Computed values

orthorhombic Au3TaSe4 (space group Imm2, no. 44) was studied in r²SCAN, where its formation energy from the elements equals -0.25 eV/atom.
Within PBEsol+DMFT, V2MoO6 (space group P-31m) is found to have a maximum PM-phase persistent d-shell moment of 1.393 μB, a largest equal-time local magnetic moment of any d shell of 1.969 μB and a quasiparticle mass renormalisation of 3.225.